DFT results

Q: What does hybrid DFT (HSE06) give for neutral interstitial oxygen in V2OF4 in P-1, triclinic (28-atom cell)?
A: The greatest distance moved by any host atom is 1.912 Å.

Q: What does hybrid DFT (HSE06) give for a tellurium dopant on a phosphorus site in BaMg2P2 in I4/mmm, tetragonal (1 in 18)?
A: The calculated width of the largest electronic gap close to EF is 1.286 eV and the calculated electronic gap between occupied and empty levels is 0.000 eV.

Task: estimate the DFT (LDA) result for a silicon dopant on a selenium site in stannite copper cadmium tin selenide in I-42m, tetragonal (1 in 16) (remark: doubtful: it includes the strain energy of another functional's geometry).
Answer: ΔE_sub 2.11 eV

Task: estimate the DFT-PBEsol result for Ga2In4AsSb5 in Pmm2.
Answer: volume 31.4 A^3/atom